MACE-MPA-0+D3(BJ) (machine-learned potential) gives GeO₈Si₂Sn [No. 35] a lowest optical phonon at the zone centre (negative if imaginary) of 173.5 cm⁻¹. CHGNet 0.3.0 (machine-learned potential) predicts that LiMg₇ [No. 187] (+0.5% biaxial strain in the (0001) plane) has a lowest optical phonon at the zone centre (negative if imaginary) of 72.19 cm⁻¹. SevenNet-0+D3(BJ) (machine-learned potential) predicts that Ga₃InN₄ [No. 156] has a lowest optical phonon at the zone centre (negative if imaginary) of 76.27 cm⁻¹. PBE+D4 predicts that InGaSe2 [P63mc] has a lowest optical phonon at the zone centre (negative if imaginary) of -65.10 cm⁻¹. GGA-PBE predicts that Ag₂Hg [No. 191] (on the lattice of Ag2Bi) has a lowest optical phonon at the zone centre (negative if imaginary) of -40.49 cm⁻¹. GGA-PBE predicts that AuCuHgI₄ [No. 16] has a lowest optical phonon at the zone centre (negative if imaginary) of 19.17 cm⁻¹. GFN1-xTB (tight binding) predicts that MoSe₄W [No. 187] (+2.4% biaxial strain in the (0001) plane) has a lowest optical phonon at the zone centre (negative if imaginary) of 17.43 cm⁻¹. GGA-PBEsol gives AlInN₂ [No. 156] (+1.5% uniaxial strain along [0001], other dimensions held) a lowest optical phonon at the zone centre (negative if imaginary) of 143.0 cm⁻¹. Experiment gives GaN (P63mc) an electronic permittivity of 5.35. r²SCAN predicts that wurtzite GaN [P63mc] has a lowest optical phonon at the zone centre (negative if imaginary) of 142.5 cm⁻¹ and a mean electronic relative permittivity of 5.422. LDA+U gives HfO₄V [No. 115] a lowest optical phonon at the zone centre (negative if imaginary) of -96.32 cm⁻¹. SevenNet-0 (machine-learned potential) predicts that a sheet of PdBr2 has a lowest optical phonon at the zone centre (negative if imaginary) of 53.23 cm⁻¹. DFT-LDA predicts that a free-standing 2D crystal of CuO has a lowest optical phonon at the zone centre (negative if imaginary) of 54.70 cm⁻¹.